formula  symmetry  functional  mean linear thermal expansion (1000 K) [ppm/K]  mean linear thermal expansion (1300 K) [ppm/K]
rhombohedral BiAlO3  R3c  DFT (r2SCAN)  9.2  9.3
Ag₂GaAlO₄  P3̄m1  DFT (r2SCAN)  10.2  10.4